formula	symmetry	method	result
tetragonal KCaP	P4/nmm, tetragonal	r2SCAN+rVV10	electron mass (in the ab plane) 0.29 m_e; electron mass (along c) 0.50 m_e
Ta4MnSi	P4/mcc	r²SCAN	calculated band gap 0.00 eV